Calculated properties

- VTiMoS6 [P3m1]: r2SCAN+D3(BJ) volumetric mass density 3.960 g/cm^3, mean distance to the closest neighbouring atom 2.393 Å, a-axis length 3.222 Å, unit cell dimension c 18.06 Å, avg. NN distance at the V site (6 neighbors) 2.368 Å